Simulation summary

Within optB88-vdW, Pt$_{\mathrm{Ga}}^{0}$ in Rh$_{6}$PtGa (C2/m, no. 12) (periodic cell with 32 atoms) is found to have a density of states within about 0.4 eV of the Fermi level of 1.293 states/eV per atom.
Within PET-OMat-S (machine-learned potential), Cs$_{3}$Ag$_{2}$Cl$_{3}$I$_{2}$ (I4/mmm, no. 139) is found to have a highest zone-centre vibration of the computed cell of 216.2 cm⁻¹.
A thin (001)-oriented layer of ScAlN$_{2}$ (t$_{film}$ ≈ 8 Å, surface ∥ parent {100}_cubic, outermost Sc → In) was studied in DFT-r2SCAN, where its electron affinity equals 2.1 eV.
In3Ga3AsP5 (Pm) was studied in r2SCANh, where its calculated band gap equals 1.8 eV.
NbNi$_{2}$Te$_{2}$Se (P$\bar{1}$, no. 2) was studied in DFT-r2SCAN, where its density of states within about 0.4 eV of the Fermi level equals 0.555 states/eV per atom.
The (10-10) surface of ScCuIn (P-62m) (12.7 Å film) was studied in vdW-DF2, where its calculated band gap equals 0.0 eV.
Hf$_{3}$ZrO (Pm$\bar{3}$m, no. 221) was studied in WC, where its density of states within about 0.4 eV of the Fermi level equals 0.777 states/eV per atom.
Within SCAN+rVV10, the (010) surface of Cd4HgS3Te2 (Cm) (6.5 Å film) is found to have an ionization energy of 5.7 eV.
Within DFT-r2SCAN, F$_{\mathrm{O}}$ (site 1 of 2) in beta-RbCO$_{2}$ (1 out of 16) is found to have a net spin moment of the cell of 1 μB and a largest spin moment on one atom of 0.160 μB.
Within DFT-PBEsol, Zr$_{4}$NiGe (I422, no. 97) is found to have a calculated band gap of 0.0 eV.
The (001) surface of LuPO4 (I41/a) (8.2 Å film) was studied in DFT-PBEsol, where its surface energy equals 0.8 J/m2.
A 2D sheet of PbAt$_{2}$ (P6$_{3}$mc, no. 186) (N = 4 layers) was studied in SCAN, where its hole mass (harmonic mean over directions) equals 4.946 m_e.
Within DFT-HSE06, AgZn2GaO4 (I222) is found to have a calculated band gap of 1.6 eV.
The (100) surface of Ag2Te2Se (C2/m) (6.9 Å film) was studied in DFT-PBEsol, where its work function equals 4.6 eV.
Within DFT-PBEsol, the (110) Ta$_{2}$Co$_{2}$AlSb surface (I$\bar{4}$2d, no. 122) (4.1 Å slab) is found to have a work function of 4.4 eV.
V$_{\mathrm{Nb}}^{0}$ (site 2 of 6) in Nb$_{14}$WRh (Cmmm, no. 65) (periodic cell with 32 atoms) was studied in DFT-r2SCAN, where its density of states within about 0.4 eV of the Fermi level equals 1.024 states/eV per atom.